First-principles data

## diamond cubic Si (Fd-3m), Se on Si's site next to Zn on Si's site, in its lowest form at each charge
HSE06 results
V_rel (q = +1, EF = VBM): 7.5 Å3
relaxation volume at charge +1, Fermi level at the bottom of the conduction band: 4.7 Å3
minimum dE_f/dε over defect orientations for biaxial tensile strain in the (001) plane, q = +1, EF at the VBM: -89 meV/%
upper bound over defect orientations of the formation energy change per unit tensile biaxial strain in the (001) plane, charge +1, Fermi level at VBM: -42 meV/%
lowest slope of formation energy vs. tensile strain among defect orientations, uniaxial stress along [110], charge +1, Fermi level at the valence band maximum: -59 meV/%
strain coefficient of the formation energy (tension positive) for uniaxial loading along [110] with free lateral relaxation, most positive over orientations, charge +1, Fermi level at EV: 4 meV/%

## alpha-Al2O3, pair made of a missing Al atom and Al-site C (V_Al–C_Al), ground-state structure at each charge state q
HSE06 results
remark: not checked against measurements
V_rel (q = -1, EF = VBM): 5.8 Å3
relaxation volume at charge -1, Fermi level at the bottom of the conduction band: -2.4 Å3

## ZrSiO4 (I41/amd), interstitial Li, in the lowest form on its migration path
HSE06 results
remark: not checked against measurements
V_rel (q = +1, EF = VBM): 4.0 Å3
relaxation volume at charge +1, Fermi level at the bottom of the conduction band: 8.4 Å3

## rutile GeO2 (P42/mnm), pair made of Ge-site Ga and Ge-site Ga (Ga_Ge–Ga_Ge), ground-state structure at each charge state q
r2SCAN results
remark: the pair may not be bound; not checked against measurements
V_rel (q = -2, EF = VBM): 7.0 Å3
relaxation volume at charge -2, Fermi level at the bottom of the conduction band: -9.5 Å3
biaxial strain coefficient of the formation energy ((001) plane, tensile strain positive) in charge state -2, Fermi energy at the valence-band maximum: -125 meV/%
dE_f/dε (uniaxial stress ∥ [100], tensile ε > 0, q = -2, EF = E_VBM): -33 meV/%

## monoclinic HfO2 (P21/c), Sn on Hf's site next to Ta on Hf's site, in its lowest form at each charge
DD-r2SCAN results
remark: not checked against measurements
V_rel (q = -1, EF = VBM): 12.0 Å3
relaxation volume at charge -1, Fermi level at the bottom of the conduction band: 10.8 Å3
biaxial strain coefficient of the formation energy ((001) plane, tensile strain positive) in charge state -1, Fermi energy at the valence-band maximum: -126 meV/%
dE_f/dε (uniaxial stress ∥ [100], tensile ε > 0, q = -1, EF = E_VBM): -99 meV/%

## hexagonal La2O3 (P-3m1), Hf on La's site next to Si on La's site, in its lowest form at each charge
r2SCAN results
remark: not checked against measurements
V_rel (q = +2, EF = VBM): -7.8 Å3
relaxation volume at charge +2, Fermi level at the bottom of the conduction band: -7.2 Å3
biaxial strain coefficient of the formation energy ((001) plane, tensile strain positive) in charge state +2, Fermi energy at the valence-band maximum: 459 meV/%
lowest slope of formation energy vs. tensile strain among defect orientations, uniaxial stress along [100], charge +2, Fermi level at the valence band maximum: 79 meV/%
strain coefficient of the formation energy (tension positive) for uniaxial loading along [100] with free lateral relaxation, most positive over orientations, charge +2, Fermi level at EV: 93 meV/%

## NbB2 (P6/mmm), O interstitial migration, at the energy maximum along the (001) in-plane migration path, O 1-fold coordinated by B
r2SCAN results
remark: the real crystal is probably full of vacancies, unlike this ideal one; rough, from a coarse k-mesh
relaxation volume: 11.7 Å3

## LiAl (Fd-3m), pair made of a missing Li atom and N at an interstitial site (V_Li–N_i)
r2SCAN results
remark: only metastable, as the same atoms are lower as a pair
defect relaxation volume (256-site supercell): 0.1 Å3
shortest defect–Al distance: 1.86 angstrom
N defect to vacant-site-center distance: 1.64 angstrom

## 4H-SiC, pair made of C-site P and C-site N (P_C–N_C), ground-state structure at each charge state q
HSE06 results
remark: not checked against measurements
Ω_rel at q = 0: 10.5 Å3
rate of change of formation energy with (001) in-plane biaxial tensile strain at charge 0: -307 meV/%
lowest slope of formation energy vs. tensile strain among defect orientations, uniaxial stress along [100], charge 0: -138 meV/%
rate of change of the formation energy with uniaxial-stress tensile strain along [100], q = 0, highest value over orientations: -88 meV/%

## cubic diamond (C), pair made of substitutional Be and substitutional Al (Be_C–Al_C), ground-state structure at each charge state q
r2SCAN results
V_rel (q = -1, EF = VBM): 10.1 Å3
relaxation volume at charge -1, Fermi level at the bottom of the conduction band: 9.3 Å3
biaxial strain coefficient of the formation energy ((001) plane, tensile strain positive) in charge state -1, Fermi energy at the valence-band maximum: -507 meV/%
lowest slope of formation energy vs. tensile strain among defect orientations, uniaxial stress along [110], charge -1, Fermi level at the valence band maximum: -359 meV/%
strain coefficient of the formation energy (tension positive) for uniaxial loading along [110] with free lateral relaxation, most positive over orientations, charge -1, Fermi level at EV: -141 meV/%

## zinc-blende GaAs (F-43m), Ga on As's site next to O on As's site, in its lowest form at each charge
DD-r2SCAN results
Ω_rel at q = 0: -9.8 Å3
biaxial strain coefficient of the defect formation energy ((001) plane, tensile positive), lowest value over all orientations, charge state 0: 31 meV/%
(dE_f/dε_∥)_max over orientations, (001) biaxial strain, tension positive, q = 0: 69 meV/%
lowest slope of formation energy vs. tensile strain among defect orientations, uniaxial stress along [110], charge 0: -32 meV/%
rate of change of the formation energy with uniaxial-stress tensile strain along [110], q = 0, highest value over orientations: 89 meV/%

## monoclinic ZrO2, pair made of Zr-site Ge and O-site Cl (Ge_Zr–Cl_O), ground-state structure at each charge state q
DD-r2SCAN results
remark: not checked against measurements
V_rel (q = +1, EF = VBM): 6.6 Å3
relaxation volume at charge +1, Fermi level at the bottom of the conduction band: 6.9 Å3
biaxial strain coefficient of the formation energy ((001) plane, tensile strain positive) in charge state +1, Fermi energy at the valence-band maximum: 58 meV/%
dE_f/dε (uniaxial stress ∥ [100], tensile ε > 0, q = +1, EF = E_VBM): 8 meV/%

## zincite (ZnO), pair made of Zn-site Ga and Zn-site Ag (Ga_Zn–Ag_Zn), ground-state structure at each charge state q
DD-r2SCAN results
remark: not checked against measurements
Ω_rel at q = 0: 6.9 Å3
rate of change of formation energy with (001) in-plane biaxial tensile strain at charge 0: -73 meV/%
lowest slope of formation energy vs. tensile strain among defect orientations, uniaxial stress along [100], charge 0: -27 meV/%
rate of change of the formation energy with uniaxial-stress tensile strain along [100], q = 0, highest value over orientations: -16 meV/%

## rhombohedral LaAlO3, pair made of a missing Al atom and O-site N (V_Al–N_O), ground-state structure at each charge state q
r2SCAN results
remark: rough, as the host's stress is far from linear; not checked against measurements
V_rel (q = +1, EF = VBM): 5.5 Å3
relaxation volume at charge +1, Fermi level at the bottom of the conduction band: 4.5 Å3

## beta-Ga2O3, pair made of a missing Ga atom and O-site S (V_Ga–S_O), ground-state structure at each charge state q
DD-r2SCAN results
remark: not checked against measurements
V_rel (q = -3, EF = VBM): 7.7 Å3
relaxation volume at charge -3, Fermi level at the bottom of the conduction band: -13.8 Å3
biaxial strain coefficient of the formation energy ((001) plane, tensile strain positive) in charge state -3, Fermi energy at the valence-band maximum: 31 meV/%
dE_f/dε (uniaxial stress ∥ [100], tensile ε > 0, q = -3, EF = E_VBM): -62 meV/%

## ZB InP, La at an interstitial site (La_i), ground-state configuration along the migration path
PBEsol results
remark: a rival form or path lies close; the same calculation in r2SCAN missed its lab check
V_rel (q = +3, EF = VBM): 47.8 Å3
relaxation volume at charge +3, Fermi level at the bottom of the conduction band: 86.4 Å3